Computed values

MgN2Si (P3m1, trigonal) by DFT (PBEsol) → ρ 3.071 g/cm³, avg. NN distance rNN 1.785 Å, length of lattice vector a 3.086 Å, c-axis lattice parameter 5.272 Å, Si-site bond length averaged over the 4 nearest neighbours 1.838 Å [measured: MgN2Si (Pna21): density = 3.12 g/cm³ (X-ray density, X-ray powder diffraction)]